When intermetallic BaCaPdAl in No. 160 is calculated with r²SCAN+rVV10, the elastic constant (C11) is 43.7 GPa, the elastic constant (C12) is 30.2 GPa, the elastic constant (C13) is 10.7 GPa, the elastic constant (C33) is 30.4 GPa, the elastic constant (C44) is 5.5 GPa and the elastic constant (C14) is 3.4 GPa.
When Ba2AgGa3 in Fmmm is calculated with DFT (r2SCAN), the elastic constant (C11) is 68.5 GPa, the elastic constant (C12) is 25.7 GPa, the elastic constant (C13) is 28.2 GPa, the elastic constant (C22) is 60.2 GPa, the elastic constant (C23) is 23.9 GPa and the elastic constant (C33) is 71.0 GPa.
We ran DFT (r2SCAN) on thallium aluminum sulfide (Tl3Al7S12) in No. 4 and found that its elastic constant (C46) is 0.1 GPa.
When Y4SbTe3 in No. 65 is calculated with r²SCAN+rVV10, the elastic constant (C44) is 16.8 GPa, the elastic constant (C55) is 74.9 GPa and the elastic constant (C66) is 17.1 GPa.
We ran r²SCAN+U on manganese rhodium iridium oxide (MnRh2IrO8) in No. 65 and found that its elastic constant (C11) is 499 GPa, its elastic constant (C12) is 49.3 GPa, its elastic constant (C13) is 192 GPa, its elastic constant (C22) is 501 GPa, its elastic constant (C23) is 169 GPa and its elastic constant (C33) is 522 GPa.
We ran DFT (r2SCAN) on intermetallic Cu7Ag in No. 65 and found that its elastic constant (C11) is 233 GPa, its elastic constant (C12) is 86.5 GPa, its elastic constant (C13) is 139 GPa, its elastic constant (C22) is 232 GPa, its elastic constant (C23) is 139 GPa and its elastic constant (C33) is 181 GPa.
We ran DFT (r2SCAN) on copper nickel cobalt selenide (CuNiCoSe4) in No. 74 and found that its elastic constant (C11) is 149 GPa, its elastic constant (C12) is 70.4 GPa, its elastic constant (C13) is 70.8 GPa, its elastic constant (C22) is 145 GPa, its elastic constant (C23) is 74.7 GPa and its elastic constant (C33) is 143 GPa.
We ran r²SCAN+rVV10 on C7H9NO4S in No. 2 and found that its elastic constant (C24) is -6.4 GPa, its elastic constant (C25) is 0.5 GPa, its elastic constant (C26) is -4.6 GPa, its elastic constant (C34) is -11.6 GPa, its elastic constant (C35) is -0.9 GPa and its elastic constant (C36) is -0.2 GPa.
We ran DFT (r2SCAN) on intermetallic MnNiRhPt in No. 47 and found that its elastic constant (C44) is 127 GPa, its elastic constant (C55) is 127 GPa and its elastic constant (C66) is 140 GPa.
When HfF4·3H2O in No. 14 is calculated with r²SCAN+rVV10, the elastic constant (C11) is 106 GPa, the elastic constant (C12) is 21.3 GPa, the elastic constant (C13) is 23.3 GPa, the elastic constant (C22) is 49.6 GPa, the elastic constant (C23) is 30.8 GPa and the elastic constant (C33) is 60.4 GPa.
When cadmium hydrazinium sulfate in No. 2 is calculated with r²SCAN+rVV10, the elastic constant (C24) is -4.2 GPa, the elastic constant (C25) is 5.1 GPa, the elastic constant (C26) is 8.0 GPa, the elastic constant (C34) is -5.7 GPa, the elastic constant (C35) is -1.1 GPa and the elastic constant (C36) is -6.0 GPa.
We ran DFT (r2SCAN) on RhV3S6 in P-1 and found that its elastic constant (C24) is -0.4 GPa, its elastic constant (C25) is -5.1 GPa, its elastic constant (C26) is -2.6 GPa, its elastic constant (C34) is 0.6 GPa, its elastic constant (C35) is 1.8 GPa and its elastic constant (C36) is -0.2 GPa.